Simulation summary

We ran RPBE//rev-vdW-DF2 on the reaction TiCp(NH)Cl2* → Ti(HCl)CpNCl* on N/Ti-terminated TiN(100) (remark: this method puts whole depositions too far uphill) and found that its energy change of the surface reaction, each species adsorbed on its own is 2.45 eV.
When the reaction Ru(CH2CHCHCH2)(PhEt)* → Ru(CH2CHCCH2)(PhEt)* + H* on Ru(10-15) (PhEt: ethylbenzene) is calculated with RPBE//rev-vdW-DF2 (remark: this method puts whole depositions too far uphill), the energy change of the surface reaction, each species adsorbed on its own is -1.02 eV.
We ran ωB97M-V//r²SCAN+rVV10 on the reaction OH* + BuSH → SBu* + H2O (BuSH = butanethiol) on amorphous WO3 with 4.1 OH per nm² (a model of tungsten's native oxide) (1.46 nm² cell) (remark: not checked against measurements; one patch of a glass that a learned potential made) and found that its reaction energy including product desorption, relative to the separated reactants is -0.12 eV.
When the reaction [C4H10O3Si]H* + MoO2Cl2 → [C4H10O3Si]MoO2Cl* + HCl at a full inhibitor layer of butyltrihydroxysilane (bound by Si(nBu)(OH)3 + OH* → SiC4H11O3* + H2O; 3.6 per nm²), less one molecule per cell, on amorphous Al2O3 with 7.2 OH per nm² (1.11 nm² cell) is calculated with ωB97M-V//r²SCAN+rVV10 (remark: not checked against measurements; one patch of a glass that a learned potential made; the reference layer relaxed to a lower form; the slab has a lower form), the reaction energy from the separated reactants to the adsorbed products is -0.42 eV.
When HCOOH* → CHOH* + O* on Mo(110) precovered with 8.9 Cl/nm² (1.12 nm² surface supercell) is calculated with r²SCAN+rVV10//rev-vdW-DF2 (remark: not checked against measurements; the layer rearranges into a higher form than its reference, and a lower one may exist), the energy change of the surface reaction, each species adsorbed on its own is -0.88 eV.
We ran rev-vdW-DF2 on the decomposition of adsorbed CHCHC to adsorbed C2H2 and adsorbed atomic carbon over the Mo/N-terminated (001) surface of β-Mo2N (remark: not checked against measurements) and found that its energy change of the surface reaction, each species adsorbed on its own is -1.06 eV.
When the reaction Ni(EtCp)2* → Ni(cyclo[C(CHCH3)CHCHCHCH])(EtCp)* + H* on Ni-terminated δ-Ni2Si(100) (axes b < a < c) is calculated with RPBE//rev-vdW-DF2 (remark: this method puts whole depositions too far uphill), the energy change of the surface reaction, each species adsorbed on its own is -1.24 eV.
When the reaction cyclo[CH(SiCl2)CHCHCHCH]* → cyclo[CH(SiCl)CHCHCHCH]* + Cl* on Ni/Si-terminated NiSi(010) (axes b < a < c) is calculated with RPBE//rev-vdW-DF2 (remark: not checked against measurements), the energy change of the surface reaction, each species adsorbed on its own is -0.31 eV.
When the surface reaction N2O_ads → NO_ads + N_ads on single-crystal Rh(111) is calculated with RPBE//rev-vdW-DF2 (remark: not checked against measurements), the energy change of the surface reaction, each species adsorbed on its own is -1.74 eV.
We ran r²SCAN+rVV10//rev-vdW-DF2 on the elementary step Ta(NH2)F4* → Ta(HF)(NH)F3* on the N termination of ε-TaN(10-11) (remark: this method puts whole depositions too far uphill) and found that its energy change of the surface reaction, each species adsorbed on its own is 0.89 eV.
We ran r²SCAN+rVV10//rev-vdW-DF2 on the step in which adsorbed ScI3 and adsorbed AlI2 react to give adsorbed AlI3 and adsorbed ScI2 on Al/Sc-terminated Al3Sc(111) (remark: this method puts whole depositions too far uphill) and found that its energy change of the surface reaction, each species adsorbed on its own is 0.73 eV.
We ran r²SCAN on r²SCAN+rVV10 geometries on the reaction Al-O + NH3 → Al-NH2 + H-O of one molecule with one Al-O bond in amorphous HfAl2O5 (at one 1.85 Å bond picked as typical, with the attacked Al bonded to 5 O, and the leaving O to 3 Al at angles of 100° and 131° to the bond) (remark: the same calculation in r2SCAN+rVV10 missed its lab check on reaction energies; a learned potential made the glass; other bonds change too; the search is unsure in glasses with a metal) and found that its E(product) − E(empty glass) − E(free molecule) is 1.98 eV.
We ran RPBE//rev-vdW-DF2 on the reaction SiH3* → SiH2* + H* on Si-terminated ZrSi2(021) (axes c < a < b) (remark: not checked against measurements) and found that its energy change of the surface reaction, each species adsorbed on its own is -0.21 eV.
When the reaction C2H2* → 2 CH* on Si-terminated tetragonal MoSi2(112) is calculated with optB88-vdW//rev-vdW-DF2 (remark: not checked against measurements; the surface itself rearranges), the energy change of the surface reaction, each species adsorbed on its own is -0.63 eV.
We ran optB88-vdW//r²SCAN+rVV10 on the reaction Hf(NMe2)4 → C8H23HfN4* + H* (by C-H scission; Hf(NMe2)4 = tetrakis(dimethylamido)hafnium) at a full inhibitor layer of butanethiol (bound by BuSH → C4H9S* + H*; 5.1 per nm²), less one molecule per cell, on clean C54-TiSi2(001) (1.57 nm² surface unit cell) (remark: not checked against measurements; a product has no bond to the surface, and might desorb; the slab has a lower form) and found that its reaction energy from the separated reactants to the adsorbed products is 0.72 eV.
We ran RPBE//rev-vdW-DF2 on the reaction AlH2Cl* → AlHCl* + H* on Ir(111) (remark: this method puts whole depositions too far uphill; a bond is so stretched that an adsorbate may be little more than its pieces) and found that its energy change of the surface reaction, each species adsorbed on its own is 0.06 eV.
We ran HSE06-D3(BJ)//r²SCAN+rVV10 on the reaction Mo(CO)6 → Mo(CO)5* + CO on amorphous Si3N4 with 4.3 F and 4.3 NH per nm² (1.16 nm² cell) (remark: not checked against measurements; its edge-sharing tetrahedra may be unusually reactive; one patch of a glass that a learned potential made; the slab has a lower form) and found that its reaction energy from the separated reactants to the adsorbed products is -0.13 eV, its reaction energy including product desorption, relative to the separated reactants is 0.15 eV and its energy required to desorb the gaseous product is 0.28 eV.
We ran rev-vdW-DF2 on SiH2Br* → SiH2* + Br* on the Si-terminated NbSi2(10-12) surface (remark: not checked against measurements) and found that its energy change of the surface reaction, each species adsorbed on its own is -0.60 eV.
We ran rev-vdW-DF2//r²SCAN+rVV10 on the reaction [C2H3O2]* + MoOF4 → F* + [C2H3O2]MoOF3 at a full inhibitor layer of acetic acid (bound by AcOH + OH* → C2H3O2* + H2O; 3.4 per nm²), less one molecule per cell, on amorphous SiO2 with 4.1 OH/nm² (1.45 nm² surface unit cell) (remark: not checked against measurements; one patch of a glass that a learned potential made; the slab has a lower form) and found that its reaction energy from the separated reactants to the adsorbed products is -0.87 eV and its reaction energy including product desorption, relative to the separated reactants is -0.20 eV.
We ran RPBE//r²SCAN+rVV10 on the reaction C4H10O3P* → C4H10O2P* + O* at a full inhibitor layer of butylphosphonic acid (bound by BuPO3H2 → PC4H10O3* + ½ H2; 5.4 per nm²) on bare copper(111) (1.48 nm² surface unit cell) (remark: r2SCAN+rVV10 missed its lab check on layers' densities and losses; other bonds change too; the products may lie far above their lowest places) and found that its reaction energy to the adsorbed products is 2.50 eV.
We ran optB88-vdW//rev-vdW-DF2 on the surface reaction SiH2F2_ads → SiH2F_ads + F_ads on single-crystal W(110) (remark: not checked against measurements) and found that its energy change of the surface reaction, each species adsorbed on its own is 0.15 eV.
We ran rev-vdW-DF2 on *SiH3SiH2 → *SiH3 + *SiH2 on the Si-terminated (111) facet of NiSi2 (remark: not checked against measurements) and found that its energy change of the surface reaction, each species adsorbed on its own is -0.25 eV.
We ran HSE06-D3(BJ)//r²SCAN+rVV10 on the reaction BH2* → BH* + H* (decomposition of an adsorbed fragment; the group's H moves to a surface Ge atom that is bonded to its site, and its B atom bonds to a surface Ge atom that is bonded to its site) at neighbouring atoms of two dimers in one row (Ge-BH2 and Ge-H) on otherwise bare Ge(001)-(2×1) (surface cell area 2.56 nm²) (remark: not checked against measurements; other bonds change too; the surface rearranged as it relaxed) and found that its reaction energy is 0.34 eV.
We ran HSE06-D3(BJ)//r²SCAN+rVV10 on the reaction BH3(g) → BH2* + H* (dissociative adsorption) at neighbouring atoms of two dimers in one row (bare Si and bare Si) on otherwise H-terminated Si(001)-(2×1) (surface cell area 2.36 nm²) (remark: not checked against measurements) and found that its overall reaction energy, from the separated reactants to the product is -2.40 eV.
We ran r²SCAN+rVV10//rev-vdW-DF2 on the surface reaction CH2NH2_ads → CH2NH_ads + H_ads on single-crystal Ni(111) (remark: not checked against measurements) and found that its energy change of the surface reaction, each species adsorbed on its own is -0.20 eV.
When the surface reaction CH2C(O)CHC(C)O_ads → CH2C(O)CHCC_ads + O_ads on single-crystal Co(0001) is calculated with rev-vdW-DF2 (remark: not checked against measurements), the energy change of the surface reaction, each species adsorbed on its own is -0.54 eV.
When SiCl3F* → SiCl3* + F* on the Si-terminated CoSi2(111) surface is calculated with r²SCAN+rVV10//rev-vdW-DF2 (remark: not checked against measurements), the energy change of the surface reaction, each species adsorbed on its own is -0.61 eV.
We ran RPBE//rev-vdW-DF2 on the CH3NCH* → CH3NC* + H* step on the Si-terminated RhSi(011) slab (MnP prototype, axes b < a < c) (remark: not checked against measurements) and found that its energy change of the surface reaction, each species adsorbed on its own is 0.66 eV.
We ran RPBE//rev-vdW-DF2 on the reaction W((CH3)3CN)2(N(CH3)2)2* → W((CH3)3CN)2(CH3NCH2)(N(CH3)2)* + H* on Si-terminated tetragonal WSi2(112) (remark: this method puts whole depositions too far uphill) and found that its energy change of the surface reaction, each species adsorbed on its own is 0.07 eV.
We ran rev-vdW-DF2 on r²SCAN+rVV10 geometries on the reaction Si-N + HF → Si-F + H-N of one molecule with one Si-N bond in amorphous Si4O5N2 (at one 1.84 Å bond picked for a low product, with the attacked Si bonded to 3 O and 1 N, and the leaving N to 3 Si at angles of 110° and 142° to the bond) (remark: the same calculation in r2SCAN+rVV10 missed its lab check on reaction energies; a learned potential made the glass) and found that its E(product) − E(empty glass) − E(free molecule) is -2.33 eV.
We ran r²SCAN+rVV10//rev-vdW-DF2 on the reaction Co(cyclo[CCHCHCHCH])(CO)2* → Co(CO)2* + cyclo[CCHCHCHCH]* on Co/Si-terminated CoSi(100) (remark: this method puts whole depositions too far uphill; the energy of spin polarization is rev-vdW-DF2's; the slab's lower magnetic state isn't used) and found that its energy change of the surface reaction, each species adsorbed on its own is 0.19 eV.
When the reaction Si-O + HF → Si-F + H-O of one molecule with one Si-O bond in amorphous SiO_x (x = 1.75) in a supercell of composition Si40O70 (single typical site: bond length 1.62 Å, Si under attack with 4 O neighbors, departing O with 2 Si neighbors and a bond angle of 125°) is calculated with r²SCAN+rVV10 (remark: this method missed its lab check on reaction energies; the glass is a bond-switching model; the attacked bond doesn't fully break), the E(product) − E(empty glass) − E(free molecule) is 0.24 eV.